| Compound | Space group | System | Functional | Remark | Result |
|---|---|---|---|---|---|
| BaAg2As2 | I4/mmm | r2SCAN structure | r2SCAN + Boltzmann transport with a constant relaxation time | this method missed its lab check on Hall coefficients for a constant mean free path; the mean Hall coefficient's sign depends on the scattering that is assumed | ordinary weak-field Hall coefficient at 295 K (negative if electron-like) (field along a) 13.1 ×10⁻¹⁰ m³/C; ordinary weak-field Hall coefficient at 295 K (negative if electron-like) (field along c) 1.52 ×10⁻¹⁰ m³/C; ordinary weak-field Hall coefficient at 295 K (negative if electron-like) (averaged over directions) 9.27 ×10⁻¹⁰ m³/C |
| layer of oxygen (2.8 atoms/nm²) sandwiched between two (110) surfaces of C11b-type WSi2 | - | stack order bottom → top, close-packed rows ∥ | r²SCAN | an idealized interface; a lower structure may exist | mean Bader charge of the interlayer's O atoms -1.60 e; shortest O-Si distance 1.69 Å; shortest O-W distance 2.20 Å |
| bixbyite indium sesquioxide | Ia-3 | vacancy on the In sublattice (V_In), on In bonded to 6 O at 2.19 Å on average, magnetization 1 μB per cell at charge 0 and 0 μB per cell at charge -1 | DD-r2SCAN | one charge is never the lowest (negative U); such barriers missed their lab check, and real ones can be far lower | classical capture barrier from the configuration-coordinate curves (electron capture at charge 0) 0.06 eV; Marcus capture barrier (electron capture at charge 0) 0.06 eV |
| a parallel bilayer of PtSe2 on GaSe with its upper layer shifted 5/6 of the cell's long diagonal from AbbA AbC stacking | - | sites lettered from the bottom, anions in capitals, strained to a common lattice, AbbA BcA is at 1/3 | r2SCAN+rVV10 | not checked against measurements | energy relative to AbbA BcA stacking 48.98 meV per unit cell; interlayer spacing between the facing atomic planes 3.594 Å; electrostatic potential step (vacuum above minus below) -95.6 mV |